Formula; System; Functional; Remark; Local cation–anion polar displacement normal to the interface at cation plane 1 [Å]; Local cation–anion polar displacement normal to the interface at cation plane 2 [Å]; Local cation–anion polar displacement normal to the interface at cation plane 3 [Å]; Local cation–anion polar displacement normal to the interface at cation plane 4 [Å]; Local cation–anion polar displacement normal to the interface at cation plane 5 [Å]; Local cation–anion polar displacement normal to the interface at cation plane 6 [Å]
a shorted capacitor of tetragonal (P4mm) BaTiO3 (001) between RuO2-ended SrRuO3(001) electrodes; 25 cation planes thick, ending in BaO, cubic perovskite SrRuO3 strained to fit the film, abrupt single-domain model, planes counted from the interface that the polarization points away from; r2SCAN+rVV10; not checked against measurements; 0.05; 0.10; 0.09; 0.11; 0.09; 0.11
parallel-plate capacitor of wurtzite-type AlN(0001) with both Mo(110) plates grounded; 12 cation planes thick, bcc Mo strained to fit the film, abrupt single-domain model, planes counted from the interface that the polarization points away from; r2SCAN+rVV10; not checked against measurements; 0.60; 0.59; 0.59; 0.59; 0.59; 0.60